{"compound": "thermal ALD of Ni2Al3 on Al-terminated Ni2Al3(10-11) from Ni(iPr-dad)2, then Al(C2H5)3", "system": "doses: 10 Pa for 2 s then 100 Pa for 10 s, with 5 s purges, iPr-dad: 1,4-diisopropyl-1,4-diazabutadiene", "method": "a mean-field microkinetic model on optB88-vdW//rev-vdW-DF2 (worse than guessing on published processes)", "remark": "this model missed its lab check; the precursor already loosens a ligand as it lands; the model has no sink for the precursor's carbon, so any that stays limits growth; the cycles deposit an excess of the co-reactant's metal, with solid AlN favoured; the co-reactant alone keeps depositing its own metal; not yet steady", "net Al gain per ALD cycle at a substrate temperature of 200 °C [atoms/nm²]": 1.9, "net Ni gain per ALD cycle at a substrate temperature of 200 °C [atoms/nm²]": 0.00}